{"formula": "4H-SiC", "sg": "P63mc", "case": "substitutional P on the Si site paired with the Si vacancy (P(Si)–V(Si)), h and k Si sites, moment 3 μB for q = 0 and 2 μB for q = -1, metastable structure for q = 0", "xc": "DD-r2SCAN", "remark": "such values missed their lab check", "0 K emission peak width (FWHM) for capture of a CBM electron by the 0 charge state [eV]": 0.32, "emission FWHM at 0 K for hole capture in charge state -1 [eV]": 0.38}